Computed values

1. bare Si(100), with buckled dimers (p(2×2)), F atom (bonded to Si of the surface) of reacted BF3 (split into BF2 (on Si) and F (on Si)), coverage 0.85 per nm²: r²SCAN on r²SCAN+rVV10 geometries (remark: other products may be lower) ground-state q_Bader(F) -0.86 e, final-state Bader charge of F, including the core-hole charge -0.06 e, ΔN_Bader of the adsorbate (core-hole state minus ground state, overestimates charge transfer) 0.16
2. amorphous oxide of Ga and Zn in the atomic ratio 5:1, H atom (neighbours Ga at 1.60 Å (which has 3 O), Zn at 1.84 Å (3 O); nearest O at 2.58 and 2.60 Å) at an O vacancy holding one H (charge +1; as H on metal; the missing O was bonded to 2 Ga and 2 Zn; nearest metals Ga at 1.9 Å, Zn at 2.0 Å, Zn at 2.3 Å, Ga at 2.4 Å and Ga at 3.2 Å): r2SCAN meta-GGA (remark: such values missed their lab check, which had only other elements; a learned potential made the glass) quadrupolar coupling C_Q(²H) 0.087 MHz, EFG asymmetry parameter η 0.02
3. TiCp(OMe)3 adsorbed on α-cristobalite SiO2(101) with 4.9 single silanols per nm², coverage 0.61 per nm², intact: HSE06-D3//r²SCAN+rVV10 (remark: the same calculation in r2SCAN+rVV10 missed its lab check) adsorption energy, defined as E(adsorbate/surface) − E(surface) − E(free adsorbate) -1.30 eV
4. gas-phase dissociation Hf(NEtMe) → Hf + NEtMe: CCSD(T)//ωB97X-D3(BJ) (remark: not checked against measurements; an atom's spin-orbit lowering may be too small) bond dissociation energy at 0 K 3.99 eV
5. a free-standing (001) film of 4 cation layers cut from polar orthorhombic (Pca21) ZrO2, polar axis c, with 2 H2O taken up on each face per 27 Å² cell, faces named by its polarization as cut: r²SCAN on r²SCAN+rVV10 geometries (remark: not checked against measurements; the film left that phase as it relaxed, and what it became depends on the search; sensitive to the arrangement of H) vacuum level difference between the polar faces (positive minus negative) -0.02 eV
6. aqueous cleavage of the Si-O bond of Si(CH=CH2)(OH)2-OSiH3 (a cluster model of a low-k film or a silane's monolayer) by H3PO4, associative attack at 1 molar etchant, with 3 more water molecules included explicitly: ωB97M-V/C-PCM//B3LYP-D4 (remark: this method missed its lab check) Gibbs free energy of association of the separated reactants into the reactant complex at 25 °C 14.9 kJ/mol, Gibbs free energy change at 25 °C from the separated reactants to transition state 1 (Si-O bond-forming step) 50.0 kJ/mol, relative Gibbs energy of intermediate 1 (adduct, 25 °C, separated reactants = 0) 46.9 kJ/mol, relative free energy of the second transition structure (H transfer) at 25 °C, with the sum of the isolated reactants set to zero 83.1 kJ/mol, ΔG(separated reactants → adduct Int2) at 25 °C 65.7 kJ/mol, ΔGPC relative to isolated reactants (T = 25 °C) 19.9 kJ/mol
7. monoclinic hafnium(IV) oxide, defect pair of substitutional Ti on the Hf site and substitutional F on the O site (Ti(Hf)–F(O)), lowest-energy configuration for each charge state: DD-r²SCAN (remark: not checked against measurements) relaxation volume for q = +1, EF at the VBM -5.8 Å³, relaxation volume of the defect with charge +1, electron chemical potential at the CBM -4.5 Å³, change in formation energy per unit tensile biaxial strain in the (001) plane for charge state +1 with the Fermi level at the valence band maximum 120 meV/%, strain coefficient of the formation energy for uniaxial stress along [100], tension positive, charge state q = +1, EF = VBM 59 meV/%
8. Te segregated at the Σ9 (221)[1-10] symmetric tilt grain boundary in fcc Cu, replacing Cu at the most open boundary site, coverage of one solute atom per 0.77 nm²: r2SCAN meta-GGA (remark: this method missed its lab check) segregation energy ΔE_seg from a bulk Cu substitutional site (negative if bound) -0.48 eV
9. aqueous conversion of [Co(C2H3O2)(H2O)5]²⁺ (octahedral, singlet, ligand bound by 1 carboxyl O) to [Co(C2H3O2)(H2O)4]²⁺ (octahedral, singlet, ligand bound by 2 carboxyl O), balanced by liquid water; ligand, in any protonation state: acetate: LC-ωPBE-D3(BJ)/SMD//B3LYP-D4 with no outer waters (remark: not checked against measurements) change in standard Gibbs free energy at 25 °C 6.3 kJ/mol
10. diamond-cubic germanium, Ag on a lattice site (Ag(Ge)), total spin moment of 0 μB in the +1 charge state and 1 μB in the 0 charge state: HISS (remark: the spin is unsure; a lower electronic state was found; such values missed their lab check) ΔE_rel at q = +1, initial geometry q = 0 0.07 eV, Huang–Rhys S of the final charge state +1 after a vertical transition at the geometry of charge state 0 7.5, energy of the effective phonon mode at charge +1, 1D configuration coordinate for the +1/0 transition 9 meV, ΔE_rel at q = 0, initial geometry q = +1 0.09 eV, Huang–Rhys S of the final charge state 0 after a vertical transition at the geometry of charge state +1 12, energy of the effective phonon mode at charge 0, 1D configuration coordinate for the +1/0 transition 8 meV
11. SrF₂ (111), ligand transfer F* + Si(CH3)4 → CH3* + SiF(CH3)3, which hands CH3 to a top Sr atom (originally bonded to 7 F), 1.29 nm² supercell: HSE06-D3(BJ)//r²SCAN+rVV10 (remark: r2SCAN+rVV10 missed its lab check on barriers) activation energy Ea, referenced to the adsorbed state 2.49 eV, transition state energy with respect to the separated reactants 1.99 eV, reverse barrier from the adsorbed products 1.14 eV, max_(i<j) (Ej − Ei) along the reaction path, including desorption 2.49 eV
12. gaseous Pt(OH)⁺, triplet, cation of: hydroxoplatinum: ωB97X-D3(BJ) Pt Hirshfeld charge 0.89 e, Hirshfeld charge of the hydroxo ligand 0.11 e, Hirshfeld spin density on Pt 1.46, Hirshfeld spin population on the hydroxo ligand 0.54